Computed values

Crystal & System & Method & Remark & Result \\
\hline
a-InGaZnO4 at a low density of 4.75 g/cm³ & Zn atom (neighbours O at 1.89, 2.02 and 2.11 Å; H at 1.75 Å; nearest metal Ga at 2.82 Å; 1.71 Å from the defect) at an O vacancy holding one H (charge 0; as H on metal; the missing O was bonded to 1 In, 1 Ga and 1 Zn; nearest metals Zn at 1.7 Å, Ga at 1.9 Å, In at 2.8 Å, Ga at 3.2 Å and Zn at 3.7 Å) & DFT (r2SCAN) & not checked against measurements; a learned potential made the glass; it may ionize in a larger cell; the isotropic part lacks core polarization; this form is never the stable one in HSE06 & ⁶⁷Zn isotropic hyperfine parameter A_iso 74.1 MHz; ⁶⁷Zn HFC tensor principal value of least magnitude 70.5 MHz; intermediate-magnitude ⁶⁷Zn A-tensor principal component 71.4 MHz; ⁶⁷Zn HFC tensor principal value of greatest magnitude 80.3 MHz \\
non-crystalline SiO2 with an areal fluorine density of 4.1 atoms nm⁻² & reaction F* + HfCl4 → Cl* + HfFCl3, 1.45 nm² periodic slab model & ωB97M-V//r²SCAN+rVV10 & not checked against measurements; one patch of a glass that a learned potential made; the slab has a lower form & reaction energy from the separated reactants to the adsorbed products -0.09 eV; reaction energy including product desorption, relative to the separated reactants 0.32 eV; energy required to desorb the gaseous product 0.41 eV \\